Calculated properties

- W3Nb2 [Fmmm]: r2SCAN meta-GGA near-Fermi-level density of states (DOS, window half-width ≈ 0.2 eV) 0.524 states/eV per atom
- C3 Hf2 N1 Zr2 [R-3m], (0001) biaxial strain, ε = -1.2%: DFT (PBEsol) near-Fermi-level density of states (DOS, window half-width ≈ 0.2 eV) 0.157 states/eV per atom, strain-induced change in total energy 6.313 meV atom⁻¹, average in-plane stress (σ_xx + σ_yy)/2 (tensile > 0) -6.842 GPa
- Pb2 Rh3 S2 [R-3m], (0001) biaxial strain, ε = +1%: DFT (PBEsol) near-Fermi-level density of states (DOS, window half-width ≈ 0.2 eV) 0.561 states/eV per atom, strain-induced change in total energy 2.341 meV atom⁻¹, average in-plane stress (σ_xx + σ_yy)/2 (tensile > 0) 1.887 GPa
- InNiSb2 [P-4m2]: DFT (PBE) near-Fermi-level density of states (DOS, window half-width ≈ 0.2 eV) 0.450 states/eV per atom, average electron speed at the Fermi level 5.175 10⁵ m/s
- Mo1 N2 Nb1 [P-3m1], under 10 GPa: r2SCAN meta-GGA near-Fermi-level density of states (DOS, window half-width ≈ 0.2 eV) 0.380 states/eV per atom, average electron speed at the Fermi level 6.308 10⁵ m/s
- antiperovskite Fe3NiN: DFT-LDA near-Fermi-level density of states (DOS, window half-width ≈ 0.2 eV) 1.358 states/eV per atom, spin polarization near E_F -43.00 %, largest local magnetic moment (spin contribution) 1.681 μ_B
- Rh1 Ru1 [C2/m], (100) biaxial strain, ε = -0.8%: DFT (PBE) near-Fermi-level density of states (DOS, window half-width ≈ 0.2 eV) 1.160 states/eV per atom, average electron speed at the Fermi level 5.070 10⁵ m/s, strain-induced change in total energy 3.967 meV atom⁻¹, average in-plane stress (σ_xx + σ_yy)/2 (tensile > 0) -5.508 GPa
- ordered Hf0.6Zr0.4N [R-3m], -2% uniaxial strain parallel to [1-100]: DFT (PBEsol) near-Fermi-level density of states (DOS, window half-width ≈ 0.2 eV) 0.317 states/eV per atom, strain-induced change in total energy 5.282 meV atom⁻¹, tension-positive uniaxial stress -7.460 GPa